[r2SCAN+rVV10] non-crystalline Al2O3 with 7.2 surface OH groups per square nanometer, reaction [C6H5N]H* + Mo(NMe2)4 → [C6H5N]Mo(NMe2)3* + HNMe2 (Mo(NMe2)4 = tetrakis(dimethylamido)molybdenum) at a full inhibitor layer of aniline (bound by aniline + OH* → C6H6N* + H2O; 4.5 per nm²), less one molecule per cell,, 1.11 nm² cell (remark: an unconfirmed saddle; its electronic state is in doubt; one patch of a glass that a learned potential made; the slab has a lower form): Bader charge of the reacting H atom at the transition state = 0.45 e, Bader charge of the reacting Mo atom at the transition state = 1.87 e
[harmonic transition-state theory on r2SCAN+rVV10//rev-vdW-DF2] decomposition of the AlCl adsorbate to Al and Cl adatoms on molybdenum (111) (remark: the same calculation in rev-vdW-DF2 missed its lab check on barriers): log10 of the forward rate constant in s⁻¹ (200 °C) = 10.9, log10 of the forward rate constant in s⁻¹ (300 °C) = 11.2, log10 of the forward rate constant in s⁻¹ (400 °C) = 11.4, log10 of the backward rate constant in s⁻¹ (300 °C, per site at unit coverages) = 6.9, log10 of the reaction probability per collision from the gas (300 °C) = 0.0
[RPBE] fcc Ir symmetric tilt Σ5 (310)/[001] GB with C solute, one solute atom per 0.94 nm² (remark: the same calculation in r2SCAN missed its lab check): segregation energy from an interstitial site in bulk Ir (negative if bound) (most stable site) = -1.70 eV
[HSE06-D3(BJ)//r2SCAN+rVV10] non-crystalline TiO2 with 4.1 surface OH groups per square nanometer, reaction O-H* + Ru(EtCp)2 → O-Ru(EtCp)* + EtCpH (Ru(EtCp)2 = bis(ethylcyclopentadienyl)ruthenium) at a full inhibitor layer of aniline (bound by aniline + OH* → C6H6N* + H2O; 2.7 per nm²), 1.46 nm² cell (remark: not checked against measurements; one patch of a glass that a learned potential made): transition-state energy (relative to the separated reactants) = 1.67 eV, activation barrier (from the adsorbed state) = 2.90 eV, shift of the transition-state energy by the inhibitor (inhibited less uninhibited surface, each at its best site) = 1.33 eV, reaction energy (from the separated reactants to the adsorbed products) = 0.50 eV, reaction energy (from the separated reactants to the separated products) = 1.65 eV
[HSE06//r2SCAN+rVV10] initially bare NiO(100), after replacing 5.8 O per nm² by 2 Cl each, reaction O(surface) + 2 HCl(g) → 2 Cl(surface) + H2O(g), 1.38 nm² cell (remark: not checked against measurements; a rebuilt layer, which a real surface needn't reach): mean reaction energy (from zero up to this coverage) = -1.21 eV, mean reaction energy (from 2.9 per nm² up to this coverage) = -1.25 eV
[r2SCAN with semicore states] amorphous indium gallium zinc oxide with an atomic ratio of In:Ga:Zn = 2:1:1, O atom (bonded to 2 In, 1 Ga and 1 Zn at 1.89 to 2.37 Å), defect-free, quenched sample 5 (remark: such values missed their lab check; a learned potential made the glass): quadrupole coupling C_Q of ¹⁷O = 3.15 MHz
[rev-vdW-DF2] SiI2N(C(CH3)(NCH3))(CH3)* → Me-amd* + SiI2* on the Si-terminated CoSi2(111) surface, Me-amd: N,N'-dimethylacetamidinate (remark: this method missed its lab check): activation barrier from the adsorbed reactant = 0.66 eV
[HSE06 on r2SCAN geometries (VASP)] InP (space group F-43m), interstitial Na at the intrinsic stacking fault on (111), charge +1 (remark: not checked against measurements; uncertain by about 0.005 eV from the potential step across the fault): segregation energy (on the lowest site in the fault, negative if bound, from the side of the polar fault on which the guest's energy is lower) = -0.261 eV
[rev-vdW-DF2] the reaction NHNH* → NHN* + H* on Hf/N-terminated HfN(100) (remark: the program warned about an electronic state): N-H distance in the transition state (breaking bond) = 1.61 Å, magnitude of the transition state's imaginary frequency (rigid slab) = 898 cm-1, net Bader charge on the adsorbate in the transition state = -1.21 e, zero-point correction to the forward barrier = -0.17 eV
[DFT-r2SCAN] underdense amorphous InGaZnO4 of density 5.53 g/cm³, In atom (bonded to 6 O; to 5 O without the defect; 3.25 Å from the defect) at interstitial H (charge -1; as a hydroxyl; nearest metals Ga at 2.6 Å, Ga at 2.7 Å, Zn at 2.8 Å, In at 2.9 Å and In at 3.0 Å) (remark: such values missed their lab check, which had only other elements; a learned potential made the glass; metals trap two of the electrons, and in HSE06 such forms are almost never as stable as charge +1; includes a lasting rearrangement of the glass): quadrupole coupling C_Q of ¹¹⁵In = 174 MHz, field-gradient asymmetry η = 0.81
[ωB97M-V//ωB97X-D3(BJ)] gas-phase dissociation SiMe2(nBu)⁺ → SiMe(nBu)⁺ + CH3 (remark: not checked against measurements): dissociation energy at 0 K = 4.17 eV
[DFT-HSE06] an O vacancy near the interface of amorphous HfO2 on amorphous In3GaZn2O8, 2.9 Å into the amorphous In3GaZn2O8 from interface 1, at a site bonded to 2 Ga + 2 In, Fermi level at the VBM of amorphous In3GaZn2O8, against O2 molecules (remark: one site in one model; includes a wider rearrangement of the stack; not converged with the cell's size; a lower structure may be missing; not checked against measurements): formation energy (charge +2) = -1.66 eV
[r2SCAN-D4//ωB97X-D3(BJ)] gas-phase dissociation W(OMe)2 → W(OMe) + OCH3 (remark: not checked against measurements; a ground state's spin is unsure): bond dissociation energy at 0 K = 5.02 eV
[PBEsol on r2SCAN geometries] ditungsten nitride (W2N) (space group I41/amd, #141), W vacancy migration, self-diffusion (remark: not checked against measurements; may be off by 1 eV or more, as the host rearranges round the W vacancy; the host's order may not be its lowest; two searches gave different forms of the vacancy; activation energies built on it missed their lab check): migration barrier (in all three dimensions) = 5.40 eV
[CCSD(T)//PBE0-D3(BJ)] the gas-phase reaction Nb(N(CH3)2)5 → Nb(CH3NCH2)(N(CH3)2)3 + HN(CH3)2 (remark: the same calculation in ωB97M-V missed its lab check on main-group barriers): activation enthalpy at 298 K (one step) = 131.1 kJ/mol
[LDA on r2SCAN geometries] carborundum (SiC) (space group F-43m, #216), embedded four-layer slab with hexagonal stacking on (111), both faces together (remark: not checked against measurements): fault energy = 22.8 mJ/m²
[r2SCAN+rVV10] Al,Gd-codoped m-Hf0.5Zr0.5O2 (P21/c), 6.25% Al and 6.25% Gd per cation site, compensating V_O on 3.12% of O sites, stress-free, one quasi-random Hf14Zr14Al2Gd2O62 cell (remark: a more distorted form of the stress-free monoclinic phase is lower): mean static permittivity (at fixed strain) = 18.4, lowest principal static permittivity (at fixed strain) = 15.8, middle principal static permittivity (at fixed strain) = 18.9, highest principal static permittivity (at fixed strain) = 20.7
[PBE0-D3(BJ)//ωB97X-D3(BJ)] dissociative ionization of gaseous HfCl2(NH2) into HfCl(NH2) + Cl⁺ + 2 e⁻ by electron impact (remark: not checked against measurements; the spin-orbit correction may lower a closed shell slightly too much): thermochemical threshold energy at 0 K = 18.27 eV
[HSE06 (partly with r2SCAN force constants) + T-matrix and Boltzmann transport] zinc-blende gallium monoarsenide, O dopant on an As site, charge +1, no free-carrier scattering, 1e20 defects/cm³ (remark: the same calculation in r2SCAN missed its lab check on dopants that give free carriers; the defect's scattering is probably a little low): mean phonon-defect scattering rate (0.5 THz) = 0.076 ns⁻¹, mean phonon-defect scattering rate (1 THz) = 1.6 ns⁻¹, mean phonon-defect scattering rate (1.5 THz) = 16 ns⁻¹, mean phonon-defect scattering rate (2 THz) = 50 ns⁻¹, mean phonon-defect scattering rate (3 THz) = 79 ns⁻¹, mean phonon-defect scattering rate (4 THz) = 13 ns⁻¹
[ωB97M-V//ωB97X-D3(BJ)] gaseous ZrCl3(OMe), name: trichloro(methoxo)zirconium: Zr 4d share of the extra electron's orbital in the relaxed anion = 68 %, Zr 5s share of the extra electron's orbital in the relaxed anion = 14 %, Cl 3p share of the extra electron's orbital in the relaxed anion = 9 %, share of the extra electron's orbital in the relaxed anion that lies outside the free atoms' occupied shells = 7 %, root-mean-square radius of the extra electron's orbital in the relaxed anion = 1.7 Å
[r2SCAN+rVV10] B2H6 adsorbed on α-cristobalite SiO2(101) with 2.4 OSiMe3 and 2.4 OH per nm², coverage 0.61 per nm², intact (remark: one of several forms of this termination): shortest nonbonded distance from adsorbate H to surface H = 2.14 Å, largest change in B-H bond length on adsorption = 0.008 Å
[DFT-r2SCAN] Si DB backed by three O atoms near the Si(110)/SiO2 interface, 4.3 Å into the amorphous SiO2 from interface 2, Fermi level at the VBM of Si, against H2 molecules (remark: one site in one model; not checked against measurements): formation energy from the H-passivated site (charge +1) = 1.38 eV, formation energy from the H-passivated site (charge 0) = 1.92 eV
[PBE0-D3(BJ)//ωB97X-D3(BJ)] MoO2Cl2 + SiH(CH3)3 → MoH(O)2Cl + SiCl(CH3)3 (gas-phase ligand exchange) (remark: not checked against measurements): reaction enthalpy at 298 K = 15.9 kJ/mol
[DFT-r2SCAN] AlN (space group P63mc), ordered alloy with Cd on 1 of 8 Al sites, wurtzite structure, neutral Al7CdN8 cell of symmetry P3m1, in shear on (10-10) along [-12-10], other stresses relaxed: distance between the Al-N neighbours that the load stretches most (at 17.5% shear strain) = 1.973 Å, distance between the Al-N neighbours that the load stretches most (at 21% shear strain) = 1.985 Å, distance between the Al-N neighbours that the load stretches most (at 24.5% shear strain) = 1.998 Å, distance between the Al-N neighbours that the load stretches most (at 26.2% shear strain) = 2.006 Å, distance between the Al-N neighbours that the load stretches most (at 28% shear strain) = 2.018 Å
[r2SCAN+rVV10] 2×1-reconstructed Si0.5Ge0.5(100) surface, one H per dimer atom, after 1.6 H per square nanometre are replaced by Cl, reaction H(surface) + 1/2 Cl2(g) → Cl(surface) + 1/2 H2(g), 1.23 nm² cell (remark: this method missed its lab check on metals; one random arrangement of the alloy): mean reaction energy (from zero up to this coverage) = -1.82 eV
[r2SCAN+rVV10] zinc- and titanium-codoped wurtzite GaN, with 8.33% and 8.33% of cation sites occupied, respectively, (0001) film at -2% biaxial strain, one quasi-random Ga40Zn4Ti4N48 cell (remark: not checked against measurements): electromechanical coupling kt² = 0.9 %
[HSE06 on r2SCAN+rVV10 geometries] polar orthorhombic Pca2₁ HfO2 with Y on an Hf site paired with a vacant O site at the 180° domain wall on (010), with the tetragonal pattern reversed and the polar layers in register, which is locally Pbca, charge +1, defect at (0, 0, 0) and (0.25, -0.25, 0.25) of the non-polar parent's cell, 3-fold O site, one defect per 53 Å² of wall (remark: not checked against measurements; uncorrected for its images' field, which can attract the wall): binding energy to the wall (positive if they attract) = -0.030 eV, size of its energy difference between the two domains = 0.244 eV
[rev-vdW-DF2//r2SCAN+rVV10] PH3 adsorbed on aminated monoclinic HfO2(001), with 3.8 bridging NH2 and 3.8 bridging OH per nm², coverage 0.95 per nm², intact (remark: not checked against measurements; the surface is metastable, as it has a lower form): adsorption energy (negative if bound) = -0.41 eV
[HSE06-D3(BJ)//r2SCAN+rVV10] α-AlF3(01-12) with one added AlF3 unit, ligand transfer F* + AlCl(CH3)2 → CH3* + AlFCl(CH3), which hands CH3 to the added Al atom (originally bonded to 5 F; already with 2 CH3 in place of as many F), 1.92 nm² cell (remark: not checked against measurements; other bonds change too): reaction energy (from the separated reactants to the separated products) = 0.15 eV, reaction energy (from the separated reactants to the adsorbed products, before desorption) = -1.69 eV, desorption energy of the gaseous product = 1.84 eV
[r2SCAN+rVV10] bare (0001) face of ruthenium, reaction Ru(tmm)(CO)3 → C7H5O3Ru* + H* (by C-H scission; Ru(tmm)(CO)3 = tricarbonyl(trimethylenemethane)ruthenium) at a full inhibitor layer of ethanol (bound by EtOH → C2H5O* + ½ H2; 5.7 per nm²), less one molecule per cell,, 1.57 nm² cell (remark: not checked against measurements; the inhibitors move aside, over an unknown barrier): transition-state energy (relative to the separated reactants) = 0.23 eV, activation barrier (from the adsorbed state) = 0.65 eV, shift of the transition-state energy by the inhibitor (inhibited less uninhibited surface, each at its best site) = 3.86 eV
[ωB97X-D3(BJ)] gaseous MoClI, name: chloroiodomolybdenum: harmonic wavenumber (mode 1 of 3 in ascending order) = 57 cm-1, harmonic wavenumber (mode 2 of 3 in ascending order) = 242 cm-1, harmonic wavenumber (mode 3 of 3 in ascending order) = 410 cm-1
[RPBE-D3//r2SCAN+rVV10] SiF4 adsorbate on Si(111) with a complete Si–H termination layer, coverage 0.87 per nm², intact (remark: not checked against measurements): adsorption energy (negative if bound) = -0.15 eV